Crystal & Space group & Theory & Remark & Mixing energy relative to ScInAl$_2$O$_6$ and ScInGa$_2$O$_6$ in the R3 structure [meV/atom] \\
\hline
Ga$_3$AlIn$_2$Sc$_2$O$_{12}$ & R3 & revTPSS & doubtful: it includes the strain energy of another functional's geometry & 5.439 \\